Simulation summary

* In2TeSe (space group Cm), sheet, 2 layers: vdW-DF-cx (remark: doubtful) ionization potential 5.1 eV